Crystal & Symmetry & Case & Functional & Result \\
\hline
LaScNi2Ga2 & P-3m1 & (10-10) surface, 11.0 Å film & r2SCAN & average nearest-neighbour interatomic distance 2.568 Å; film thickness measured between the outermost atomic centers 9.868 Å; minimum atomic pair distance r$_{min}$ 2.324 Å \\
Ca$_2$MgPd$_4$Sb$_3$ & P$\bar{4}$m2 & - & r2SCAN & near-Fermi-level density of states (DOS, window half-width ≈ 0.4 eV) 0.432 states/eV per atom \\